1. clean Si(100) surface with the p(2×2) buckled-dimer reconstruction, one impact of a neutral 25 eV Ar atom, incident at 30° from the normal, on a line that passes 0.69 Å from Si at the top and 1.27 Å from Si 1.4 Å below the top, slab at 0 K, depths below the host's highest atom, negative above it: r2SCAN molecular dynamics (remark: one trajectory, not a mean) kinetic energy of the projectile at t = 51.6 fs 4.68 eV, kinetic energy of the projectile at t = 80.2 fs 2.95 eV, kinetic energy of the projectile at t = 143.5 fs 1.20 eV, kinetic energy of the projectile at t = 212.5 fs 1.69 eV, kinetic energy of the projectile at t = 260.5 fs 1.68 eV
2. fluorinated monoclinic HfO$_2$ ($\bar{1}$11) with 18.3 fluorine atoms per square nanometre, after 4.6 replacements per square nanometre of an O atom by 2 fluorine atoms, one impact of a neutral 50 eV Ar atom, incident along the normal, aimed at a point 0.1 Å from the highest Hf atom, on a line that passes 1.35 Å from F 1.2 Å above the top and 1.67 Å from F 1.0 Å above the top, slab at 0 K, depths below the host's highest atom, negative above it: r2SCAN molecular dynamics (remark: one trajectory, not a mean) kinetic energy of the projectile at t = 0.8 fs 50.02 eV, kinetic energy of the projectile at t = 5 fs 49.96 eV, kinetic energy of the projectile at t = 9.2 fs 49.25 eV, kinetic energy of the projectile at t = 13.5 fs 45.20 eV, kinetic energy of the projectile at t = 18.1 fs 32.71 eV, kinetic energy of the projectile at t = 23.7 fs 1.83 eV